DFT results

LAK run on ordered MnGa₀.₅Al₀.₅Sn [P4mm], AFM, alternating (110) planes finished: average DOS within approximately ±0.4 eV of the Fermi level = 0.474 states/eV per atom, maximum local spin moment = 3.360 Bohr magnetons
GGA-PBE run on Al₅Co₄Ni [P4/m], biaxial ε_∥ = -3.6%, (001) plane finished: average DOS within approximately ±0.2 eV of the Fermi level = 0.516 states/eV per atom, maximum local spin moment = 0.000 Bohr magnetons, energy difference ΔE with respect to the unstrained lattice = 15.11 meV/atom, average in-plane stress (tensile positive) = -4.720 GPa